We ran r2SCAN meta-GGA on trigonal Ag2PbTe2 (P-3m1, no. 164) and found that its atomic volume is 28.7 Å³/atom.
When tetragonal BeCu3 (P4/mmm, no. 123) is calculated with r2SCAN meta-GGA, the rms electron velocity at the Fermi level is 10.25 10⁵ m/s, the a-axis plasma frequency is 8.45 eV, the Drude plasma frequency for E ∥ b is 8.45 eV and the plasma energy along the c direction is 8.48 eV.
When trigonal Be4GeTe5 (P3m1, no. 156) is calculated with r2SCAN+rVV10, the K_0 is 56 GPa.
We ran r2SCAN meta-GGA on monoclinic N16TiZn8Zr7 (Pm, no. 6) and found that its electronic contribution to the dielectric constant from r2SCAN is 6.75.
We ran Boltzmann transport with scattering in proportion to the density of states (r2SCAN's bands fitted to HSE06's, with spin-orbit coupling) on AgCu3O2 (R-3m) (temperature: 900, bands: hse06, doping: 19) and found that its Seebeck coefficient at 900 K and an electron concentration of 10¹⁹ cm⁻³ (scattering rate proportional to the DOS) is -455 μV K⁻¹ and its Seebeck coefficient at 900 K and a hole concentration of 10¹⁹ cm⁻³ (scattering rate proportional to the DOS) is 417 μV K⁻¹.
We ran r2SCANh, of the electrons alone, at long wavelengths on InO (I4/mmm) and found that its birefringence is 0.363 and its index of refraction is 2.198.
We ran strained cells' levels (r2SCAN, without spin-orbit coupling) on monoclinic AuCuGa2Te4 (Pc, no. 7) (temperature: 600, bands: hse06, carriers: holes, doping: 19) and found that its deformation potential constant for holes is 2.4 eV.
When rhombohedral bismuth(III) nitride (R3m, no. 160) is calculated with r2SCAN meta-GGA, the heat of formation is 0.72 eV per atom.
When triclinic FeNO3W (P-1, no. 2) is calculated with r2SCAN+U, the atomic volume is 10.8 Å³/atom.
We ran r2SCAN meta-GGA on AgIr3O8 (Cmmm) and found that its heat of formation is -0.71 eV per atom.
We ran r2SCAN meta-GGA on triclinic Al6Ca6Ga6Hf6La6O48SbSc(-111) surface (P1, no. 1) (remark: may be polar) and found that its E_surf is 1.44 J/m2.
When the (321) surface of Rh4Zn3Al (Im-3m) is calculated with DFT (PBEsol), the E_surf is 2.32 J/m2.
When tetragonal Ag2CdO4 (I4_1/amd, no. 141) is calculated with DD-r2SCANH with spin-orbit coupling, the calculated energy gap is 1.99 eV.
When orthorhombic Pb2Pt3Sb(310) surface (Cmcm, no. 63) is calculated with r2SCAN meta-GGA, the E_surf is 0.67 J/m2.
When orthorhombic tetrafluorophosphorane (Pbcm, no. 57) is calculated with HSE06 hybrid DFT, the calculated smallest direct gap is 9.70 eV.
We ran r2SCAN meta-GGA on cubic Ta2TiW (F-43m, no. 216) and found that its net magnetization is 0.00 μB/atom.
We ran rev-vdW-DF2 on tetragonal F2KTl (P4/nmm, no. 129) and found that its crystallographic density D_x is 5.68 g/cm³ and its ΔE vs. competing phases is 15 meV atom⁻¹.
When cubic AgNbO6W (F-43m, no. 216) is calculated with r2SCAN+U, the net magnetization is 0.00 μB/atom.
When rhombohedral O12Sc4Ti3 (R3m, no. 160) is calculated with r2SCAN meta-GGA (remark: without LO-TO splitting), the maximum zone-center phonon frequency (no LO-TO splitting) is 828 cm^-1.
We ran HSE06 hybrid DFT on orthorhombic C3Ge2Mg6 (Immm, no. 71) and found that its atomic volume is 18.3 Å³/atom.
When cubic HfNb2Ti (F-43m, no. 216) is calculated with r2SCAN meta-GGA, the maximum on-site magnetic moment is 1.12 Bohr magnetons, the μ_0M_s is 0.23 T, the absolute DOS spin polarization at E_F is 32 % and the min(E_non-FM) − E_FM is 74 meV per magnetic atom.
When monoclinic Cu3O4 (P2_1/c, no. 14) is calculated with r2SCAN+U, the atomic volume is 10.1 Å³/atom.
When rhombohedral Se3Te3 (R-3, no. 148) is calculated with r2SCAN meta-GGA, the net magnetization is 0.00 μB/atom.
We ran HSE06 hybrid DFT on tetragonal BeS3Si (P4_2/mnm, no. 136) and found that its calculated energy gap is 3.54 eV.
We ran HSE06 hybrid DFT on InSbS (C2/m) and found that its calculated smallest direct gap is 1.88 eV.
When ZrPtPb (F-43m) (temperature: 900, bands: hse06, carriers: holes, doping: 19) is calculated with r2SCAN's bands fitted to HSE06's (with spin-orbit coupling), the input bandgap (HSE06+SOC) is 0.97 eV.
We ran r2SCAN meta-GGA on rhombohedral AlAu4Zn3 (R-3m, no. 166) and found that its heat of formation is -0.24 eV per atom.
When tetragonal CdGa2P4Sn (I-4, no. 82) is calculated with r2SCAN+rVV10, the K_0 is 78 GPa.
When Mo3AlC3 (Pm-3m) is calculated with r2SCAN meta-GGA, the atomic volume is 11.0 Å³/atom.
When ZnAs2 (P21/c) is calculated with an independent-particle absorption spectrum (r2SCAN, shifted to HSE06's gap), the calculated absorption onset relative to the band gap is 0.13 eV, the double refraction for 589 nm light is 0.410 and the RI at 589 nm is 3.74.
When rhombohedral MgS3Te (R3c, no. 161) is calculated with r2SCAN meta-GGA, the ε_∞ is 9.90.
We ran HSE06 hybrid DFT on tetragonal carbon diselenide (I-42d, no. 122) and found that its net magnetization is 0.00 μB/atom.